First-principles data

When an O atom (bonded to 4 Zn; 3.14 Å from the defect) at interstitial H (charge -1; as a hydroxyl; nearest metals Ga at 2.4 Å, Zn at 2.5 Å, Zn at 2.5 Å, Zn at 2.6 Å and Zn at 3.0 Å) in amorphous gallium zinc oxide with an atomic Ga:Zn ratio of 1:5 is calculated with r²SCAN (remark: such values missed their lab check; a learned potential made the glass; it may ionize in a larger cell; metals trap two of the electrons, and in HSE06 such forms are almost never as stable as charge +1; includes a lasting rearrangement of the glass), the ¹⁷O quadrupolar coupling constant C_Q is 1.52 MHz and the EFG asymmetry parameter η is 0.19.
We ran HSE06 on r2SCAN geometries on a Ga atom (bonded to 4 O; 3.40 Å from the defect) at interstitial H (charge +1; as a hydroxyl; nearest metals Ga at 2.4 Å, Ga at 2.5 Å, Ga at 2.8 Å, Ga at 2.8 Å and In at 3.2 Å) in amorphous oxide with a metal composition of In:Ga:Zn = 2:3:1 (remark: such values missed their lab check; a learned potential made the glass) and found that its ⁷¹Ga quadrupolar coupling constant C_Q is -28.5 MHz.
When the reaction MoCl5 → MoCl4* + Cl* at a full inhibitor layer of (dimethylamino)trimethylsilane (bound by SiMe3(NMe2) + H* → SiC3H9* + C2H7N; 3.0 per nm²) on hydroxylated monoclinic ZrO2(-111), with 4.5 bridging OH per nm² (1.33 nm² cell) is calculated with optB88-vdW//r2SCAN+rVV10 (remark: not checked against measurements; from a constrained structure, not a true saddle; the top may be a constrained point on the way into the layer), the ΔE$_{TS}$ (vs. separated reactants) is 0.72 eV and the E$_{TS}$(inhibited) − E$_{TS}$(uninhibited), each at its best site is 3.45 eV.
When Sn$_{3}$Sr (R-3m) (DFT-r2SCAN optimised crystal structure) is calculated with LAK, the ballistic-limit conductance per cross-sectional area, current crossing the (0001) plane is 0.267 ×10¹⁵ S/m², the ballistic-limit conductance per cross-sectional area, current crossing the (10-10) plane is 0.259 ×10¹⁵ S/m², the ballistic-limit conductance per cross-sectional area, current crossing the (11-20) plane is 0.264 ×10¹⁵ S/m² and the ballistic-limit conductance per cross-sectional area, current crossing the (10-11) plane is 0.259 ×10¹⁵ S/m².
When gaseous Si2H6 (name: disilane) is calculated with B2GP-PLYP-D3(BJ)//ωB97X-D3(BJ), the IE_v is 10.55 eV and the adiabatic ionisation energy is 9.45 eV.
When Sn(NMe2)4 adsorbed on Ru(0001), with a quarter layer of O in hcp hollows (2×2) (coverage 0.99 per nm², intact) is calculated with r2SCAN+rVV10 (remark: at best metastable, as a reacted form is lower in r2SCAN+rVV10; a bond of the surface opens), the adsorbate charge state from Bader charge analysis (net charge, electron gain negative) is -0.08 e and the Φ(with adsorbate) − Φ(without adsorbate) is -0.98 eV.
When the Ge_Si defect 2.6 Å beneath the Si-terminated MnP-type RhSi(011) surface (cell edges b₀ < a₀ < c₀) is calculated with rev-vdW-DF2, the vertical offset of Ge above the highest atoms of the clean substrate is -2.49 Å, the Ge displacement from the ideal lattice site is 0.06 Å, the minimum Ge–Rh interatomic distance is 2.44 Å, the minimum Ge–Si interatomic distance is 2.72 Å, the Bader effective charge of Ge is 0.49 e and the maximum displacement of the host atoms is 0.18 Å.
We ran rev-vdW-DF2 on AlClF$_{2}$/IrAl(110) with mixed Al/Ir termination and found that its ΔZPE of adsorption is 0.02 eV, its sum of net atomic Bader charges over the adsorbate is -0.33 e, its ΔΦ upon adsorption (1 adsorbate per 1.02 nm²) is 0.58 eV and its top harmonic vibrational frequency of the adsorbed species is 583 1/cm.
We ran r²SCAN on an extra Co atom in borosilicate glass with four B to 15 Si (charge 0, mean over cells) (remark: the glass is a bond-switching model; an electronic state is unsure) and found that its Bader charge of Co at the transition state of migration is 0.32 e, its net spin moment at the transition state of migration is 3 Bohr magnetons, its shortest interatomic distance to Co at the migration transition state is 2.13 Å and its strain energy of the glass at the transition state of migration is 0.87 eV.
We ran ωB97M-V//ωB97X-D3(BJ) on dissociative electron attachment to gas-phase C$_{6}$F$_{12}$O forming C$_{2}$F$_{5}$⁻ and (CF$_{3}$)$_{2}$CFCO (parent molecule: perfluoro(2-methyl-3-pentanone)) (remark: not checked against measurements) and found that its thermochemical threshold at 0 K is 1.40 eV.
We ran r²SCAN on an O atom (bonded to 2 In and 1 Ga; 3.59 Å from the defect) at an O vacancy (charge 0; the missing O was bonded to 2 In and 1 Ga; nearest metals Ga at 1.5 Å, In at 1.7 Å, In at 2.7 Å, Ga at 3.1 Å and Ga at 3.2 Å) in amorphous indium gallium oxide with an atomic In:Ga ratio of 1:1 (remark: not checked against measurements; a learned potential made the glass; with the core hole its sign may differ) and found that its ΔE$_{B}$(O 1s, initial state) with respect to the pristine-film O average is -0.04 eV and its change in the atom's initial-state O 1s binding energy on introducing the defect is -0.01 eV.
When the reaction Hf-O + H2O → Hf-OH + H-O of one molecule with one Hf-O bond in vitreous Hf$_{2}$Si$_{2}$O$_{5}$N$_{2}$ (at one 1.89 Å bond picked as typical, with the attacked Hf bonded to 3 O and 2 N, and the leaving O to 1 Si and 1 Hf at an angle of 157° to the bond, in the product) is calculated with r2SCAN+rVV10 (remark: a learned potential made the glass; the attacked bond doesn't fully break), the Hf–O distance (attacked atom to leaving atom) is 2.04 Å, the Hf(attacked)–O(molecule) distance is 1.99 Å, the interatomic distance between the reacting molecule's O and the migrating H is 3.41 Å and the distance between the leaving-group oxygen and the transferring hydrogen is 1.02 Å.